Compound & Space group & Case & Theory & Result \\
\hline
rhombohedral SrAg6F8 & R-3 & uniaxially strained by +1.5% along [1-100] & DFT (PBEsol) & volume 15.3 A^3/atom \\
CdIn2SiN4 & I-42m & at 5 GPa & HSE06 hybrid DFT & theoretical Eg 1.69 eV \\